Calculated properties

| compound | space group | method | energy span from the hole-doping limit to the electron-doping limit [eV] |
|---|---|---|---|
| Sr₂La₂O₅ | Cmcm | derived from HSE06, and from the study of doping limits (r²SCAN, against HSE06's band edges) | 2.74 |
| InSiTe3 | P-31m | derived from HSE06, and from the study of doping limits (r²SCAN+rVV10, against HSE06's band edges) | 1.43 |
| Ca3PdAs2 | Pnma | derived from HSE06, and from the study of doping limits (r²SCAN+rVV10, against HSE06's band edges) | 1.87 |
| CuCdVO₄ | Cmcm | derived from HSE06, and from the study of doping limits (r²SCAN, against HSE06's band edges) | 1.09 |
| CuZn₂AlS₄ | I4̄2m | derived from HSE06, and from the study of doping limits (r²SCAN, against HSE06's band edges) | 1.47 |
| Ca₅Sb₂Te₂ | Cmce | derived from HSE06, and from the study of doping limits (r²SCAN+rVV10, against HSE06's band edges) | 1.01 |
| HfTiO4 | P21212 | derived from HSE06, and from the study of doping limits (r²SCAN, against HSE06's band edges) | 2.83 |
| Sc₃IrO₆ | R3̄ | derived from HSE06, and from the study of doping limits (r²SCAN, against HSE06's band edges) | 2.74 |
| CdAlSbTe | R3m | derived from HSE06, and from the study of doping limits (r²SCAN, against HSE06's band edges) | 1.15 |
| CaO | F-43m | derived from HSE06, and from the study of doping limits (r²SCAN, against HSE06's band edges) | 6.09 |
| perovskite SmScO₃ | - | derived from HSE06, and from the study of doping limits (r²SCAN, against HSE06's band edges) | 4.91 |
| SbAs₃Te₆ | P2₁/m | derived from HSE06, and from the study of doping limits (r²SCAN+rVV10, against HSE06's band edges) | 0.48 |
| Cu2BeSnTe4 | I-4 | derived from HSE06, and from the study of doping limits (r²SCAN+rVV10, against HSE06's band edges) | 0.61 |
| ZnSnAsP | Cc | derived from HSE06, and from the study of doping limits (r²SCAN+rVV10, against HSE06's band edges) | 1.28 |
| GeSeS | P21/c | derived from HSE06, and from the study of doping limits (r²SCAN+rVV10, against HSE06's band edges) | 2.81 |
| Cu₂GeO₃ | Cc | derived from HSE06, and from the study of doping limits (r²SCAN, against HSE06's band edges) | 1.17 |